Computed values

| crystal | symmetry | system | method | remark | result |
|---|---|---|---|---|---|
| Zn₃Hg₂Se₃Te₂(112̄0) slab | R3m | 8.5-Å-thick slab | AM05 | - | ionization potential (IP) 5.23 eV |
| Mg2Zn2Se3Te | Cm | neutral Te vacancy, 32-atom cell | GGA-PBEsol | - | calculated widest DOS gap near the Fermi level E_F 1.680 eV; calculated HOMO-LUMO gap 1.680 eV |
| Al₂MoW₅ | P4̄m2 | neutral vacancy on the molybdenum sublattice, periodic cell with 32 atoms | r²SCAN | - | average outward breathing displacement of the defect's nearest neighbours -0.007 Å; largest displacement magnitude among host-lattice atoms 0.096 Å |
| PdSr₃Ba₂ | Immm | - | SevenNet-0 (machine-learned potential) | - | cell volume per atom 51.4 A^3/atom |
| Ga₅MgPt₄ | Cm | - | SG4 | - | density of states N(E) averaged over approximately E_F ± 0.4 eV 0.268 states/eV per atom |
| HfCr₂CaO₆ | R3 | - | r²SCAN | - | maximum local spin moment 2.507 μ_B |
| BaZrWN4 | P21/m | - | GGA-PBEsol | without LO-TO splitting | top zone-centre optical mode 960 cm-1 |
| Nb2Mo2C3 | C2/m | Hf substituting for Nb, 1 in 8 | r²SCAN | - | lattice constant a 10.45 Å; b-axis lattice constant 3.123 Å; unit-cell parameter c 5.389 Å; average nearest-neighbor distance at the 5-coordinate dopant site 2.265 Å; change in average atomic volume 0.898 % |
| MoV₃(110) slab | Cmcm | 4.9-Å-thick slab | HSEsol | doubtful: it includes the strain energy of another functional's geometry | γ_surf 3.09 J/m2 |
| NiSi2 | Fm-3m | neutral Ni vacancy, 24-atom cell | LDA | - | density of states N(E) averaged over approximately E_F ± 0.4 eV 0.287 states/eV per atom |
| Bi₂Pd₄Ba | P4₂/mnm | - | r²SCAN+SOC | - | density of states N(E) averaged over approximately E_F ± 0.4 eV 0.536 states/eV per atom |
| Co₂IrSc₄ | R3̄m | aluminum atom occupying a cobalt lattice site, 1-in-8 replacement | HSE | - | density of states N(E) averaged over approximately E_F ± 0.4 eV 0.464 states/eV per atom |